Calculated properties

compound; case; method; remark; photon energy at which the O K-edge absorption cross section first reaches 0.25 Mb [eV]; O K-edge absorption centroid position in the 528–548 eV window [eV]; 1st peak energy in O K-XANES (of 4 peaks) [eV]; O K-edge absorption peak energy (2nd of 4 peaks) [eV]; O K-edge XAS peak energy E_peak (3rd of 4) [eV]; photon energy of the 4th of 4 absorption maxima at the oxygen K edge [eV]
InGaZnO4 (amorphous); O atom (neighbours Ga at 1.86 Å (which has 5 O), Zn at 1.93 Å (4 O), Zn at 1.98 Å (5 O)), quenched structure 6, no defects, broadening of 1 eV, energy axis shifted so the ZnO peak matches experiment; LAK with a full core hole on r2SCAN geometries; "such values missed their lab check; a learned potential made the glass"; 531.80; 538.54; 534.1; 536.1; 540.2; 545.8